Computed values

Zr₅Te₄ (#87) by DFT (LDA) -> density of states N(E) averaged over approximately E_F ± 0.2 eV 0.636 states/eV per atom
Pd₂AuSn (#123) by WC -> density of states N(E) averaged over approximately E_F ± 0.2 eV 0.671 states/eV per atom
Sr2CoGe (R3m), +2% uniaxial strain along [0001], other dimensions held by r2SCAN+rVV10 -> density of states N(E) averaged over approximately E_F ± 0.2 eV 0.987 states/eV per atom, strain energy 1.664 meV per atom, uniaxial tensile stress (negative in compression) 0.874 GPa
TaAg₂Al₅ (#139) by BLYP -> density of states N(E) averaged over approximately E_F ± 0.2 eV 0.321 states/eV per atom
Pd2Au3AgIn3 (P-62m), at 5 GPa by MVS (remark: doubtful) -> density of states N(E) averaged over approximately E_F ± 0.2 eV 0.280 states/eV per atom
Pt₃CuGe₆ (#166), +1% uniaxial deformation along [0001] by DFT-PBEsol -> density of states N(E) averaged over approximately E_F ± 0.2 eV 0.340 states/eV per atom, strain energy 0.867 meV per atom, uniaxial tensile stress (negative in compression) 1.623 GPa
Mo₂Ag₃Co₃ (#38), -3% uniaxial deformation along [010] by DFT-PBEsol -> density of states N(E) averaged over approximately E_F ± 0.2 eV 1.055 states/eV per atom, largest on-site spin moment 0.123 μ_B, strain energy 8.103 meV per atom, uniaxial tensile stress (negative in compression) -6.508 GPa
MoPt₅Cu₄ (#123), biaxial ε_∥ = +2%, (001) plane by DFT-r2SCAN -> density of states N(E) averaged over approximately E_F ± 0.2 eV 0.708 states/eV per atom, strain energy 6.244 meV per atom, avg. in-plane stress (+ = tension) 3.139 GPa
MgY₂Ag (#99) by DFT-PBEsol -> density of states N(E) averaged over approximately E_F ± 0.2 eV 1.256 states/eV per atom, average band velocity magnitude at E_F 2.457 10⁵ m/s, ΔE relative to P4/mmm 79.66 meV per atom
TiPd₃ (#139), in the VPd₃ lattice by DFT-PBEsol -> density of states N(E) averaged over approximately E_F ± 0.2 eV 0.529 states/eV per atom, average band velocity magnitude at E_F 3.539 10⁵ m/s
MgRuCuZn (#47), biaxial ε_∥ = +1.2%, (001) plane by vdW-DF2 -> density of states N(E) averaged over approximately E_F ± 0.2 eV 0.467 states/eV per atom, average band velocity magnitude at E_F 3.959 10⁵ m/s, strain energy 2.337 meV per atom, avg. in-plane stress (+ = tension) 2.061 GPa
TaSe₂ (#42), biaxial ε_∥ = -1%, (010) plane by optB88-vdW -> density of states N(E) averaged over approximately E_F ± 0.2 eV 0.836 states/eV per atom, average band velocity magnitude at E_F 2.510 10⁵ m/s, strain energy 2.944 meV per atom, avg. in-plane stress (+ = tension) -2.090 GPa